Simulation summary

## aluminum nitride (112̄0)/rhodium (111) interface
r2SCAN+rVV10 with HSE06 band edges results
electron barrier height: 3.19 eV

## corundum-type gallium oxide (0001)/indium (101) interface
r2SCAN+rVV10 with HSE06 band edges results
electron barrier height: 1.47 eV